DFT results

Crystal, Space group, Method, Remark, Formation energy per atom [eV/atom], experimental value
YScTa2O8, No. 3, DFT (PBE), doubtful: it includes the strain energy of another functional's geometry, -3.17, -
Hf2SSe3, C2/m, PBE+D3(BJ), -, -1.42, -
Ba2Sn5Ge, No. 38, DFT (r2SCAN), doubtful: it includes the strain energy of another functional's geometry, -0.40, -
SnGe3Si2N8, No. 6, DFT (LDA), doubtful: it includes the strain energy of another functional's geometry, -0.60, -
Y2GeI2, R-3m, PET-OMAD-S (machine-learned potential), doubtful: it includes the strain energy of another functional's geometry, -1.37, -
MoReS4, No. 6, PBE+D3(BJ), -, -0.71, -
Ga3Sc2AlP6, No. 157, DFT (PBEsol), -, -0.53, -
CoIrCl6, No. 5, MACE-MPA-0 (machine-learned potential), doubtful: it includes the strain energy of another functional's geometry, -0.64, -
In4Sn3Pb, No. 121, DFT (PBEsol), -, 0.04, -
WMoO6, No. 85, DFT (PBE), doubtful: it includes the strain energy of another functional's geometry, -2.02, -
TiCrI6, No. 146, r²SCAN+rVV10, doubtful: it includes the strain energy of another functional's geometry, -1.08, -
LaBO3, Pnma, PBE+D3, doubtful: it includes the strain energy of another functional's geometry, -3.15, -
PtBiSb, No. 146, DFT (r2SCAN), -, -0.39, -
PtPdNi2Si2, No. 156, MACE-MPA-0 (machine-learned potential), -, -0.47, -
NiRu3GeSi, No. 31, DFT (PBE), doubtful: it includes the strain energy of another functional's geometry, -0.19, -
B5P3As2, No. 44, rSCAN, doubtful: it includes the strain energy of another functional's geometry, -0.32, -
SnPb2GeSi8, No. 8, MACE-MPA-0 (machine-learned potential), -, 0.22, -
HfZrSO3, Amm2, TPSS, doubtful: it includes the strain energy of another functional's geometry, -2.92, -
TaW3S8, No. 8, PBE+D3(BJ), -, -1.02, -
ZrTiSi2, No. 6, DFT (PBEsol), -, -0.91, -
HfZrN2, No. 187, DFT (PBE), doubtful: it includes the strain energy of another functional's geometry, -1.72, -
zinc blende GaAs, -, PBE+D4, -, -0.31, formation enthalpy -71 kJ/mol (298 K)
Si7C3Ge4, No. 160, DFT (LDA), doubtful: it includes the strain energy of another functional's geometry, 0.40, -
TiPdGe, No. 189, DFT (PBEsol), -, -0.75, -